Ru₄TiSi₂Ge in No. 47 was studied in DFT-LDA (remark: doubtful: it includes the strain energy of another functional's geometry), where its energy relative to the composition-weighted average of TiRu₄Si₃ and TiRu₄Ge₃ in their Pmmm forms equals 10.30 meV per atom.